Computed values

| crystal | space group | case | functional | plasma energy of the conductivity under 0.5 eV by DMFT [eV] |
|---|---|---|---|---|
| Fe7Co intermetallic | Im-3m | - | r2SCAN+DMFT at 600 K with a fixed double counting, paramagnetic, from the conductivity under 0.5 eV | 5.50 |
| FePt2 intermetallic | I4/mmm | double counting: fixed, kelvin: 600, wavelength: 800 | r2SCAN+DMFT at 600 K with a fixed double counting, paramagnetic, from the conductivity under 0.5 eV | 6.23 |
| gallium titanium nitride GaTi4N3 | P6_3/mmc | - | r2SCAN+DMFT at 600 K with no U on the anions, paramagnetic, from the conductivity under 0.5 eV | 3.53 |
| Sc3Co2Ga9 | Immm | double counting: fixed, kelvin: 600, wavelength: 800 | r2SCAN+DMFT at 600 K with a fixed double counting, paramagnetic, from the conductivity under 0.5 eV | 3.17 |
| Zr3Co3Sb3H2 | P-62m | - | r2SCAN+DMFT at 600 K with no U on the anions and a fixed double counting, paramagnetic, from the conductivity under 0.5 eV | 3.00 |
| iron indium silicide Fe3InSi2 | P6/mmm | - | r2SCAN+DMFT at 600 K with a fixed double counting, paramagnetic, from the conductivity under 0.5 eV | 4.22 |
| ZrTi5N4 | C2/m | - | r2SCAN+DMFT at 600 K with no U on the anions, paramagnetic, from the conductivity under 0.5 eV | 3.94 |
| hafnium molybdenum nitride HfMoN | P4/nmm | - | r2SCAN+DMFT at 600 K with no U on the anions, paramagnetic, from the conductivity under 0.5 eV | 4.92 |
| tantalum iron boride TaFeB3 | Cmcm | double counting: fixed, kelvin: 600, wavelength: 555 | r2SCAN+DMFT at 600 K with a fixed double counting, paramagnetic, from the conductivity under 0.5 eV | 3.82 |
| Fe3Al2Ge | P-3m1 | double counting: fixed, bands: r2scan, kelvin: 600, wavelength: 5000 | r2SCAN+DMFT at 600 K with a fixed double counting, paramagnetic, from the conductivity under 0.5 eV | 4.35 |
| Mn4Fe2Ga3 | P-3m1 | u: 3.0, j: 0.3, double counting: fixed, bands: r2scan, kelvin: 600, wavelength: 5000 | r2SCAN+DMFT at 600 K with U = 3 eV, J = 0.3 eV and a fixed double counting, paramagnetic, from the conductivity under 0.5 eV | 4.39 |
| MnNiAl2 | P4/mmm | - | r2SCAN+DMFT at 600 K with a fixed double counting, paramagnetic, from the conductivity under 0.5 eV | 3.91 |
| ε-titanium monoxide | - | - | r2SCAN+DMFT at 600 K with no U on the anions, paramagnetic, from the conductivity under 0.5 eV | 1.79 |
| NiIrO4 | Cmmm | - | r2SCAN+DMFT at 600 K with no U on the anions, paramagnetic, from the conductivity under 0.5 eV | 2.70 |
| cobalt nitride Co8N | Fm-3m | - | r2SCAN+DMFT at 600 K with no U on the anions and a fixed double counting, paramagnetic, from the conductivity under 0.5 eV | 5.56 |
| ThCo2Ga3 | P6/mmm | double counting: fixed, kelvin: 600, wavelength: 633 | r2SCAN+DMFT at 600 K with a fixed double counting, paramagnetic, from the conductivity under 0.5 eV | 4.01 |
| GdFe4Ga8 intermetallic | I4/mmm | - | r2SCAN+DMFT at 600 K with a fixed double counting, paramagnetic, from the conductivity under 0.5 eV | 3.95 |
| Fe3Co3Ga2B | P-62m | double counting: fixed, bands: r2scan, kelvin: 600, wavelength: 5000 | r2SCAN+DMFT at 600 K with a fixed double counting, paramagnetic, from the conductivity under 0.5 eV | 4.08 |
| lutetium manganese silicide LuMnSi | Pnma | double counting: fixed, kelvin: 600, wavelength: 633 | r2SCAN+DMFT at 600 K with a fixed double counting, paramagnetic, from the conductivity under 0.5 eV | 3.22 |
| titanium nitride Ti4N5 | I4/m | double counting: following, bands: pbesol, kelvin: 600, wavelength: 5000 | PBEsol+DMFT at 600 K with no U on the anions, paramagnetic, from the conductivity under 0.5 eV | 3.50 |
| cobalt indium oxide Co3In2O8 | C2/m | - | PBEsol+DMFT at 600 K with no U on the anions, paramagnetic, from the conductivity under 0.5 eV | 1.39 |
| thorium iron germanide ThFe2Ge2 | I4/mmm | - | r2SCAN+DMFT at 600 K with a fixed double counting, paramagnetic, from the conductivity under 0.5 eV | 3.35 |
| dysprosium iron boride DyFe2B2 | Fddd | double counting: fixed, bands: r2scan, kelvin: 600, wavelength: 5000 | r2SCAN+DMFT at 600 K with a fixed double counting, paramagnetic, from the conductivity under 0.5 eV | 3.42 |
| Fe6Ge2B | P-62m | - | r2SCAN+DMFT at 600 K with a fixed double counting, paramagnetic, from the conductivity under 0.5 eV | 4.16 |
| Ti6ON | P-31c | - | r2SCAN+DMFT at 600 K with no U on the anions, paramagnetic, from the conductivity under 0.5 eV | 2.77 |
| thulium iron silicide TmFe2Si2 | I4/mmm | - | r2SCAN+DMFT at 600 K with a fixed double counting, paramagnetic, from the conductivity under 0.5 eV | 3.84 |
| CoTi2Se4 | C2/m | j: 0.57, double counting: fixed, bands: r2scan, kelvin: 600, wavelength: 5000 | r2SCAN+DMFT at 600 K with J = 0.57 eV, no U on the anions and a fixed double counting, paramagnetic, from the conductivity under 0.5 eV | 2.66 |
| Ti8C2N3 | R-3m | double counting: following, bands: r2scan, kelvin: 600, wavelength: 5000 | r2SCAN+DMFT at 600 K with no U on the anions, paramagnetic, from the conductivity under 0.5 eV | 3.67 |
| Fe3Ni13 intermetallic | P4/mmm | double counting: fixed, bands: r2scan, kelvin: 600, wavelength: 5000 | r2SCAN+DMFT at 600 K with a fixed double counting, paramagnetic, from the conductivity under 0.5 eV | 5.46 |
| Zr2Fe3Si | P63/mmc | j: 1.1, double counting: fixed, bands: r2scan, kelvin: 600, wavelength: 5000 | r2SCAN+DMFT at 600 K with J = 1.1 eV and a fixed double counting, paramagnetic, from the conductivity under 0.5 eV | 4.04 |
| Tb3Mn2Co7 intermetallic | R-3m | - | r2SCAN+DMFT at 600 K with a fixed double counting, paramagnetic, from the conductivity under 0.5 eV | 4.26 |
| iron aluminum germanide Fe4AlGe | P3m1 | double counting: fixed, bands: r2scan, kelvin: 600, wavelength: 5000 | r2SCAN+DMFT at 600 K with a fixed double counting, paramagnetic, from the conductivity under 0.5 eV | 3.47 |